Computed values

When ThFeB₄ (space group Pbam, orthorhombic) is calculated with r²SCAN, the modulus of rigidity (G) is 162 GPa and the E-modulus is 382 GPa.
When Cd2In2Se5 (space group R3m) is calculated with r2SCAN+U+rVV10, the modulus of rigidity (G) is 15 GPa and the E-modulus is 42 GPa.
We ran r²SCAN on HoAuO₂ (space group P6₃/mmc, hexagonal) and found that its modulus of rigidity (G) is 28 GPa and its E-modulus is 79 GPa.
We ran r²SCAN on YFe₁₁Si (space group Imm2, orthorhombic) and found that its modulus of rigidity (G) is 70 GPa and its E-modulus is 178 GPa.
We ran r²SCAN on Er₂OsPd (space group Fm3̄m, cubic) and found that its modulus of rigidity (G) is 51 GPa and its E-modulus is 135 GPa.
When La₂NiCu₂ (space group Cmcm, orthorhombic) is calculated with r²SCAN, the modulus of rigidity (G) is 14 GPa and the E-modulus is 39 GPa.
We ran r²SCAN on TiFe₂Co₂Ni (space group P4/nmm, tetragonal) and found that its modulus of rigidity (G) is 81 GPa and its E-modulus is 211 GPa.
When NiMnO₂ (space group R3̄m, rhombohedral) is calculated with r²SCAN, the modulus of rigidity (G) is 80 GPa and the E-modulus is 209 GPa.
We ran r2SCAN+rVV10 on SrIr₂As₂ (space group I4/mmm, tetragonal) and found that its modulus of rigidity (G) is 33 GPa and its E-modulus is 88 GPa.
When WTeO₆ (space group P2₁/c, monoclinic) is calculated with r2SCAN+U, the modulus of rigidity (G) is 110 GPa and the E-modulus is 232 GPa.
When ScAl₄P₅ (space group Cmc2₁, orthorhombic) is calculated with r²SCAN, the modulus of rigidity (G) is 35 GPa and the E-modulus is 91 GPa.
We ran r²SCAN on Hf₃ZrN₄ (space group Pm3̄m, cubic) and found that its modulus of rigidity (G) is 165 GPa and its E-modulus is 413 GPa.
We ran r²SCAN on W₆Fe₆C (space group Fd3̄m, cubic) and found that its modulus of rigidity (G) is 134 GPa and its E-modulus is 345 GPa.
We ran r²SCAN on Sc₇HfAg₄Ga₄ (space group P4̄3m, cubic) and found that its modulus of rigidity (G) is 41 GPa and its E-modulus is 107 GPa.
When LuScTi4Ni8Pd10 (space group P4/mmm) is calculated with r²SCAN, the modulus of rigidity (G) is 85 GPa and the E-modulus is 221 GPa.
When Ac2GaN3 (space group C2/c) is calculated with r²SCAN, the modulus of rigidity (G) is 61 GPa and the E-modulus is 156 GPa.
When NiSnO3 (space group R3c) is calculated with r2SCAN+U, the modulus of rigidity (G) is 93 GPa and the E-modulus is 241 GPa.
When Ba₂In₂Ta₂O₉ (space group P3̄m1, trigonal) is calculated with r²SCAN, the modulus of rigidity (G) is 91 GPa and the E-modulus is 232 GPa.
When HfSnO₃ (space group R3̄, rhombohedral) is calculated with r²SCAN, the modulus of rigidity (G) is 21 GPa and the E-modulus is 50 GPa.
We ran r²SCAN on Sc₄ZrN₅ (space group I4/m, tetragonal) and found that its modulus of rigidity (G) is 174 GPa and its E-modulus is 414 GPa.
We ran r²SCAN on WTc₂Ge (space group Fm3̄m, cubic) and found that its modulus of rigidity (G) is 105 GPa and its E-modulus is 282 GPa.
When Bi₂Pt₂AuTe₄ (space group P3̄m1, trigonal) is calculated with r2SCAN+rVV10, the modulus of rigidity (G) is 21 GPa and the E-modulus is 57 GPa.
When InAl₂BO₆ (space group Pnma, orthorhombic) is calculated with r²SCAN, the modulus of rigidity (G) is 107 GPa and the E-modulus is 274 GPa.
We ran r²SCAN on KTa6Si6N15 (space group P-62m) and found that its modulus of rigidity (G) is 64 GPa and its E-modulus is 164 GPa.